Zr-site Zn in amorphous ZrB₂, averaged over the different sites | RPBE on r2SCAN geometries (remark: not checked against measurements; a learned potential made the glass; only 2 sites gave a value; sites were chosen for an easy hop of the host's atom) | barrier to jump into a neighbouring Zr vacancy: 0.49 eV